* diamond cubic Si (Fd-3m), substitutional Bi dopant paired with an interstitial Cl atom (Bi(Si)–Cl(i)), net spin 1 μB at charge +1 and 0 μB at charge 0: DD-r2SCAN (remark: it has rearranged away from the named sites; one charge is never the lowest (negative U); the pair isn't bound at some charges; such values missed their lab check) energy released on relaxing charge state +1 from the equilibrium geometry of charge state 0 to its own 0.13 eV, Huang–Rhys factor in charge state +1, starting from the geometry of charge state 0 14, ħΩ (charge +1, +1/0 configuration coordinate) 9 meV, energy released on relaxing charge state 0 from the equilibrium geometry of charge state +1 to its own 0.13 eV, Huang–Rhys factor in charge state 0, starting from the geometry of charge state +1 13, ħΩ (charge 0, +1/0 configuration coordinate) 10 meV
* a shorted capacitor of polar (Pca21) Hf0.5Zr0.5O2 (111) between Rh(111) electrodes, 6 cation planes thick, ordered alloy, fcc Rh strained to fit the film, abrupt single-domain model, polarization counted from cubic fluorite, with 1/2 N added for each outermost cation at its top interface, polarized away from the top interface, at the interface that the polarization points toward: r2SCAN+rVV10 (remark: not checked against measurements) area-normalised count of contacts from film hafnium to electrode rhodium 13.3 per nm², closest Hf(film)···Rh(electrode) contact 2.93 Å, mean contact distance d(Hf_film–Rh_electrode) 3.27 Å
* zinc-blende CdTe (F-43m), K on Cd's site: r2SCAN+rVV10 with HSE06 band edges (remark: a further charge may be stable; this method missed its lab check) most positive stable charge 0.00 e, minimum stable charge state -1 e
* normal-density SiO2 continuous random network generated by bond switching, reaction Si-O + HCl → Si-Cl + H-O of one molecule with one Si-O bond, at one 1.62 Å bond picked as typical, with the attacked Si bonded to 4 O, and the leaving O to 2 Si at an angle of 127° to the bond: PBE0-D3(BJ) on r2SCAN+rVV10 geometries (remark: the same calculation in r2SCAN+rVV10 missed its lab check on reaction energies; the glass is a bond-switching model) overall reaction energy from the free gas molecule and guest-free glass to the product (negative if downhill) 1.12 eV
* C on Si's site with added F near the interface of nitrided SiO2 on the polar faces of 4H-SiC, 0.7 Å into the 4H-SiC from interface 1, the Si face, (0001), of 4H-SiC against nitrided SiO2: HSE06 (remark: one site in one model; not checked against measurements) fluorine binding energy referenced to the isolated atom in the n-type limit (Fermi energy at the CBM of 4H-SiC, positive if favorable) 6.30 eV
* NiSi2, open step along [11-2] on the (111) surface, fluorite structure, unreconstructed, terrace ending in a whole Si-Ni-Si layer, one layer high, from the vicinal (597) surface with terraces 13.3 Å wide, second lowest-energy edge termination in PBEsol at midway chemical potentials, whose least coordinated atom is Si with 5 neighbours, with 1 more Si atom per period than the crystal and its terraces would have, mean over the Ni atoms with 7 neighbours within 2.80 Å: PBEsol z − z_bulk (z along the outward normal of the vicinal surface) -0.03 Å, mean signed deviation of bond lengths from their bulk values -0.6 %, centre of gravity of the occupied d states referenced to the Fermi energy -3.26 eV
* wurtzite GaN (P6_3mc), O at the N position paired with an interstitial H atom (O(N)–H(i)), net spin 1 μB at charge +1 and 0 μB at charge 0, in a metastable form at charge 0: DD-r2SCAN + one-dimensional multiphonon theory with HSE06 coupling (remark: one charge is never the lowest (negative U); the pair isn't bound at some charges; near or past the s-wave limit, so it only shows fast capture; such values missed their lab check badly, and real capture can be far faster) direct multiphonon electron capture cross-section at room temperature, charge state +1 1.1e-12 cm²
* Ga2O3 in the amorphous state, Ga atom (bonded to 4 O; to 5 O without the defect; 2.36 Å from the defect) at an O vacancy (charge +2; the missing O was bonded to 3 Ga; nearest metals Ga at 2.4 Å, Ga at 2.7 Å, Ga at 2.8 Å, Ga at 3.0 Å and Ga at 3.0 Å): LAK on r2SCAN geometries (remark: such values missed their lab check; a learned potential made the glass) ⁷¹Ga quadrupole coupling constant (C_Q) -12.8 MHz